## ML NbOI2 (NbOI2 structure), at -1% biaxial strain, relaxed from a polar start
HSE06 on r²SCAN+rVV10 geometries results
remark: not checked against measurements
in-plane 2D polarization: 53 pC/m
effective charge of a metal atom over its polar displacement: 9.8 e